A F-for-O substitution adjacent to a P-for-Si substitution in low quartz (silica) (charge +1, spin 1/2, about C1 symmetry, nucleus: Si with 4 O at 1.59 to 1.68 Å, 2.97 Å from the atom with the most spin, mean of 2 alike) was studied in r2SCAN on HSE06 geometries (remark: this charge is never the stable one), where its Voronoi spin population of the atom equals 0.001 electrons.
Within rev-vdW-DF2, cubic palladium (Pd) (Fm-3m, No. 225) (remark: only collinear orders in a small cell were searched) is found to have a total magnetization per formula unit of 0.23 μB and a site magnetic moment (max.) of 0.23 μB.
Tricarbonyl(trimethylenemethane)ruthenium adsorbed on a full inhibitor layer of butanethiol (bound by BuSH → C4H9S* + ½ H2; 5.4 per nm²), less one molecule per cell, on bare Pt(111) (1.67 nm² cell) was studied in r2SCAN+rVV10 (remark: not checked against measurements), where its energy of molecular adsorption, with negative values meaning bound equals -0.57 eV.
Within scalar-relativistic r2SCAN, a free pair of neutral barium and tungsten atoms (lowest-energy electronic state found) is found to have a relative energy E_rel of the second-lowest vs. the lowest electronic configuration found at 1.5 Å of 0.03 eV, a relative energy E_rel of the second-lowest vs. the lowest electronic configuration found at 1.6 Å of 0.45 eV, a relative energy E_rel of the second-lowest vs. the lowest electronic configuration found at 1.8 Å of 0.66 eV, a relative energy E_rel of the second-lowest vs. the lowest electronic configuration found at 2 Å of 0.40 eV, a relative energy E_rel of the second-lowest vs. the lowest electronic configuration found at 2.2 Å of 0.17 eV and a relative energy E_rel of the second-lowest vs. the lowest electronic configuration found at 2.4 Å of 0.27 eV.
the aqueous cleavage of the Si-H bond of Si(OSiH3)3-H (a cluster model of silicon's native oxide) by HCl (3 further explicit waters, etchant at 1 mol/L, its parts already together, direct path with no adduct) was studied in B3LYP-D4/C-PCM (remark: this method missed its lab check), where its free energy rise between the two structures that determine the ωB97M-V barrier (25 °C) equals 143.4 kJ mol⁻¹.
Within r2SCAN+rVV10//rev-vdW-DF2, the reaction SiF2N(CH3)2* → N(CH3)2* + SiF2* on Si-terminated C49-TiSi2(021) (axes a < c < b) (remark: not checked against measurements) is found to have a ΔE_rxn (species adsorbed separately) of -0.31 eV.
Within RPBE//r2SCAN+rVV10, the reaction Zn(NMe2)* + Cl* + HNMe2(g) → Zn(NMe2)2* + HCl(g) at a top Zn atom (originally bonded to 4 Cl) on (100) facet of δ-ZnCl2 (1.82 nm² surface cell) (remark: not checked against measurements) is found to have an energy of reaction for ligand uptake of 1.49 eV.
Within HSE06 (relaxed in HSE06), Cl_O in amorphous In-Ga-Zn-O (In:Ga:Zn = 1:3:2) (O site originally coordinated by Ga (1.85 Å) and two In (2.09 and 2.09 Å)) (remark: a learned potential made the glass; not checked against measurements; one site in one model) is found to have a (1+/1-) CTL below the CBM of -0.23 eV.
Within rev-vdW-DF2, a single H atom bound to the Si-terminated tetragonal MoSi2(112) slab already carrying 14.5 O adatoms per nm² (surface cell area 1.24 nm²) (remark: the surface itself rearranges; the layer has a lower arrangement that the search missed; may include a further rebuilding of the surface) is found to have a shortest H-Si distance (adsorbate H, surface Si) of 1.57 Å and a shortest H-Mo distance (adsorbate H, surface Mo) of 1.89 Å.
HNMe2 adsorbed on chlorinated rutile TiO2(110), with 2.6 terminal Cl and 2.6 bridging Cl per nm² (undissociated, 0.87 molecules/nm²) was studied in rev-vdW-DF2//r2SCAN+rVV10 (remark: not checked against measurements; depends on the slab's thickness), where its energy of adsorption, negative when adsorption is favorable equals -1.41 eV.
The band of the In-F stretch of F bonded to two In (4 modes per cell) on fluorinated bixbyite In2O3(111), with 10.1 F per nm² (cell area 1.8 nm²) was studied in DFT (PBEsol) (remark: one of several forms of this termination), where its d_avg of the bonds involved in the stretching mode equals 2.089 Å.
Within DFT (r2SCAN), a N-for-O substitution adjacent to a Nb-for-Zr substitution in baddeleyite (zirconia) (net charge 0, oxygen site of coordination number 4, defect symmetry C1) is found to have a N–Nb bond length at the defect of 1.947 Å and a net μ_spin of 0 μB.
The ligand transfer F* + Si(CH3)4 → CH3* + SiF(CH3)3, which hands CH3 to a top Al atom (originally bonded to 2 O and 2 F) on fluorinated α-Al2O3(0001), with 10.2 F per nm² (1.37 nm² cell) was studied in transition-state theory on rev-vdW-DF2//r2SCAN+rVV10 (remark: r2SCAN+rVV10 missed its lab check on barriers; a higher saddle may lie on the way; the starting site has a lower form), where its log10 of the rate constant (s⁻¹) from the adsorbed state at 150 °C equals 0.6, its log10 of the rate constant (s⁻¹) from the adsorbed state at 250 °C equals 2.8 and its log10 of the rate constant (s⁻¹) from the adsorbed state at 350 °C equals 4.3.
the gas-phase addition Mo((CH3)3CN)2(N(CH3)2)2 + NH3 → Mo((CH3)3CNH)((CH3)3CN)(N(CH3)2)2(NH2) was studied in r2SCAN-D4//ωB97X-D3(BJ) (remark: not checked against measurements), where its reaction enthalpy ΔH_r (298 K) equals 19.8 kJ mol⁻¹.
cubic InAgLi2 (F-43m, No. 216) (after r2SCAN structural relaxation) was studied in HSE06 + Boltzmann transport with a constant mean free path (remark: not checked against measurements), where its orbital MR (B ⊥ I, Bλ = 100 T nm, three-axis average) equals 0.48 %, its orbital MR (B ⊥ I, Bλ = 1000 T nm, three-axis average) equals 18 %, its orbital Δρ/ρ (B ∥ I, three-axis average, Bℓ = 100 T nm) equals 0.29 % and its orbital Δρ/ρ (B ∥ I, three-axis average, Bℓ = 1000 T nm) equals 9.5 %.
Within r2SCAN-D4//ωB97X-D3(BJ), the gas-phase dissociative electron attachment e⁻ + AlMe2(nBu) → AlMe2⁻ + nBu (remark: not checked against measurements) is found to have a thermochemical threshold at 0 K of 2.33 eV.